Calculated properties

At the G0W0@r²SCAN, before the exciton level, Ba2ZnWO6 in Fm-3m shows a computed Eg (G0W0, no excitonic correction) of 4.81 eV. According to G0W0@r²SCAN, before the exciton, trigonal Mo₂SeS₃ in P3m1 has a computed Eg (G0W0, no excitonic correction) of 1.11 eV. According to G0W0@r²SCAN, before the exciton, Cd3ZnS4 in P-43m has a computed Eg (G0W0, no excitonic correction) of 2.60 eV. At the G0W0@r²SCAN, before the exciton level, Cs2GaF5 in P4/mmm shows a computed Eg (G0W0, no excitonic correction) of 9.99 eV. At the G0W0@r²SCAN, before the exciton level, tetragonal RbZn₄P₃ in P4/mmm shows a computed Eg (G0W0, no excitonic correction) of 1.06 eV. At the G0W0@r²SCAN, before the exciton level, trigonal CaSiTeO₆ in P312 shows a computed Eg (G0W0, no excitonic correction) of 6.60 eV. At the G0W0@r²SCAN, before the exciton level, cristobalite-type BPO₄ in I4̄ shows a computed Eg (G0W0, no excitonic correction) of 11.25 eV. According to G0W0@r²SCAN, before the exciton, orthorhombic Mg₃V₂O₈ in Cmce has a computed Eg (G0W0, no excitonic correction) of 5.87 eV. According to G0W0@r²SCAN, before the exciton, monoclinic Sr₂MgTeO₆ in C2/m has a computed Eg (G0W0, no excitonic correction) of 5.60 eV. At the G0W0@r²SCAN, before the exciton level, monoclinic Ca₇Hf₁₂SnO₃₂ in Cm shows a computed Eg (G0W0, no excitonic correction) of 4.94 eV. At the G0W0@r²SCAN, before the exciton level, cubic Mg₂₆HgSe₂₇ in Fm3̄m shows a computed Eg (G0W0, no excitonic correction) of 2.71 eV. According to G0W0@r²SCAN, before the exciton, triclinic Hf₃ZrO₈ in P1̄ has a computed Eg (G0W0, no excitonic correction) of 5.98 eV. At the G0W0@r²SCAN, before the exciton level, triclinic AgZn₃InS₅ in P1 shows a computed Eg (G0W0, no excitonic correction) of 2.60 eV. According to G0W0@r²SCAN, before the exciton, cubic KBaBiWO₆ in F4̄3m has a computed Eg (G0W0, no excitonic correction) of 3.31 eV. At the G0W0@r²SCAN, before the exciton level, orthorhombic BaSi₆ON₈ in Imm2 shows a computed Eg (G0W0, no excitonic correction) of 6.43 eV. According to G0W0@r²SCAN, before the exciton, RbYBr4 in C2/c has a computed Eg (G0W0, no excitonic correction) of 7.01 eV. At the G0W0@r²SCAN, before the exciton level, monoclinic Ga(NH₃)₃F₃ in P2₁/c shows a computed Eg (G0W0, no excitonic correction) of 9.07 eV. According to G0W0@r²SCAN, before the exciton, cubic InAl₃As₄ in P4̄3m has a computed Eg (G0W0, no excitonic correction) of 2.45 eV. According to G0W0@r²SCAN, before the exciton, ZnTe has a computed Eg (G0W0, no excitonic correction) of 2.65 eV. At the G0W0@r²SCAN, before the exciton level, trigonal AlGeO₃ in P3̄1m shows a computed Eg (G0W0, no excitonic correction) of 6.24 eV. At the G0W0@r²SCAN, before the exciton level, monoclinic K₂HfF₆ in C2/c shows a computed Eg (G0W0, no excitonic correction) of 11.21 eV. According to G0W0@r²SCAN, before the exciton, tetragonal Sr₃GeO₅ in I4cm has a computed Eg (G0W0, no excitonic correction) of 5.39 eV. According to G0W0@r²SCAN, before the exciton, monoclinic NaSi in C2/c has a computed Eg (G0W0, no excitonic correction) of 2.05 eV. At the G0W0@r²SCAN, before the exciton level, monoclinic TiW₂O₈ in C2/c shows a computed Eg (G0W0, no excitonic correction) of 4.15 eV. At the G0W0@r²SCAN, before the exciton level, monoclinic In₂Si₂O₇ in C2/m shows a computed Eg (G0W0, no excitonic correction) of 5.71 eV. According to G0W0@r²SCAN, before the exciton, orthorhombic Ca₄Ti₃O₁₀ in Pbca has a computed Eg (G0W0, no excitonic correction) of 4.38 eV. At the G0W0@r²SCAN, before the exciton level, YAlSe3 in P21/c shows a computed Eg (G0W0, no excitonic correction) of 3.26 eV. At the G0W0@r²SCAN, before the exciton level, As2Te2Se in R-3m shows a computed Eg (G0W0, no excitonic correction) of 0.62 eV. According to G0W0@r²SCAN, before the exciton, beta-HfMo₂O₈ in C2/c has a computed Eg (G0W0, no excitonic correction) of 4.98 eV. At the G0W0@r²SCAN, before the exciton level, orthorhombic CsMoO₂F₃ in Imma shows a computed Eg (G0W0, no excitonic correction) of 6.90 eV. According to G0W0@r²SCAN, before the exciton, MgZnSe2 in Pmn21 has a computed Eg (G0W0, no excitonic correction) of 3.54 eV. At the G0W0@r²SCAN, before the exciton level, trigonal SrMg₂N₂ in P3̄m1 shows a computed Eg (G0W0, no excitonic correction) of 3.41 eV.